## TiFe3C in Pm-3m, neutral C vacancy, 35-atom cell
HSE06 hybrid DFT results
N(E) within ~0.4 eV of E<sub>F</sub>: 0.258 states/eV per atom

## Cs4TeHI in I4mm, neutral Te-on-I antisite, 35-atom cell
r2SCAN+D3(BJ)-ATM results
total spin moment m<sub>s</sub> of the cell: 1 μ_B
maximum local spin moment: 0.132 μ_B

## Ag<sub>2</sub>Al in #8, (010) surface plane, film thickness 8.7 Å
mBEEF results
calculated band gap: 0.00 eV

## C<sub>5</sub>MoTi<sub>2</sub>Zr<sub>2</sub> in #160, neutral Zr-on-Mo antisite defect (ZrMo), 40 atoms per supercell
HSE06 hybrid DFT results
N(E) within ~0.4 eV of E<sub>F</sub>: 0.173 states/eV per atom